compound  symmetry  case  functional  result
Nb2S5  No. 12  -  SevenNet-l3i5 (machine-learned potential)  ΔHf -0.65 eV atom⁻¹
CuSn3O4  P4mm  at 6 GPa  LDA  electronic density of states near the Fermi level (within about 0.2 eV) 0.213 states/eV per atom
Zn3Sb2  Pn-3m  -  PET-OMat-S (machine-learned potential)  mean atomic volume 26.3 Å³/atom
BeSiP2  No. 187  -  r²SCAN  electronic density of states near the Fermi level (within about 0.2 eV) 0.416 states/eV per atom; average vF 6.745 10⁵ m/s